Simulation summary

YCl3, sheet, -0.75% biaxial strain in its plane by HSE06@PBE → calculated energy gap 6.70 eV
SrFeCO2 in P4/mmm, spins alternating (001) planes by HSE06 → calculated energy gap 0.00 eV
Na2LiAg2F5 in Imm2, at 3 GPa by TPSS → calculated energy gap 0.87 eV
TiNbMo2 in Imm2, -1.6% uniaxial strain along [100] by r2SCAN → calculated energy gap 0.00 eV
GeBi2Te4, freestanding sheet, +0.5% biaxial strain in its plane by r2SCAN → calculated energy gap 0.64 eV
GaScAl2O6 in R3 by GLLB-SC → calculated energy gap 7.31 eV
NbW2Mo in Pmmm, +2.25% shear strain between [100] and [001] by PBEsol → calculated energy gap 0.00 eV
YSc2In2N5 in R3m, +0.75% uniaxial strain along [11-20] by PBE → calculated energy gap 1.24 eV
Mg2Cd4Se3Te3 in P3m1, -2.4% uniaxial strain along [11-20] by PBEsol → calculated energy gap 0.31 eV
ordered K0.5Li0.5HO in Pm, -3% biaxial strain in the (100) plane, other dimensions held by HSE06@PBE → calculated energy gap 4.85 eV
Na2TaNbO6 in P4/m, +2% biaxial strain in the (001) plane by HSE06@PBE → calculated energy gap 3.72 eV
β-GaS in P63/mmc by PBE+D3 → calculated energy gap 1.51 eV [experiment: band gap 2.5 eV]
CoF2 in P42/mnm by HSE06 (remark: not the ground state) → calculated energy gap 4.95 eV
InS, sheet, on the lattice of InSe by r2SCAN+D4 → calculated energy gap 1.57 eV
HfSiN2O in Cc by rev-vdW-DF2 → calculated energy gap 3.55 eV
GaBP2 in P3m1 by PBEsol → calculated energy gap 0.23 eV
Ta3Ag3Sn2 in P4mm, on the lattice of Zr3Ag3Sn2 by LDA → calculated energy gap 0.00 eV
ZrTaC2 in P4/mmm, +4.5% shear strain between [001] and [110] by PBEsol → calculated energy gap 0.00 eV
HfTi2VO8 in Pm by HSEsol → calculated energy gap 2.71 eV
ordered Mg0.5Zn0.5WO4 in P2 by HSE06@PBE → calculated energy gap 4.86 eV
HfPt3Si4 in Pm, +2.4% uniaxial strain along [100] by LDA (VWN) → calculated energy gap 0.00 eV
BaSnO3 in R-3c by PBE0@PBE → calculated energy gap 3.32 eV [experiment: BaSnO3 (perovskite, Pm-3m): band gap 3.1 eV]
La4Zr3O12 in R-3, +1.6% biaxial strain in the (10-10) plane by PBEsol → calculated energy gap 3.84 eV
In3Ga3P4Sb2 in Cm by r2SCANh → calculated energy gap 1.07 eV
CdGeP2 chalcopyrite, -0.75% uniaxial strain along [100] by PBEsol → calculated energy gap 0.82 eV [experiment: unstrained CdGeP2 (chalcopyrite, I-42d): band gap 1.72 eV (298 K, direct)]
SbIn2Bi3 in P-6m2 by LDA → calculated energy gap 0.00 eV
ScAlO3 in R-3c by r2SCAN → calculated energy gap 4.52 eV
TiSi3O8 in P-4m2, P-4m2 order by HSE06 → calculated energy gap 6.03 eV
ZrTe2 in P-3m1, +3% biaxial strain in the (0001) plane, other dimensions held by LDA → calculated energy gap 0.00 eV
stannite-type Cu2ZnSnS4 by HSEsol → calculated energy gap 1.09 eV
Zn3S2Se in P3m1, +4.5% biaxial strain in the (0001) plane by optB88-vdW → calculated energy gap 1.26 eV
TiWSi4 in Amm2 by RPBE → calculated energy gap 0.00 eV